DFT results

Within DFT (LDA), orthorhombic TaTiMn (Imma) is found to have a density of states within about 0.2 eV of the Fermi level of 0.791 states/eV per atom.

orthorhombic Ge3Si (Pmma) (+1.5% (010) biaxial strain) was studied in PET-MAD-S 1.6 (machine-learned potential), where its energy relative to the unstrained cell equals 4.708 meV/atom and its mean in-plane stress, positive in tension equals 2.199 GPa.

Within DFT (LDA), tetragonal AuPd5As (P4/mmm) is found to have a volume of 15.3 Å³ per atom.

BaScAgTe2Se (Cmcm) was studied in r2SCAN+D3(BJ)-ATM, where its hole mass (harmonic mean over directions) equals 0.330 m_e and its energy of mixing from BaScAgSe3 and BaScAgTe3 in the Cmcm structure equals -0.243 meV/atom.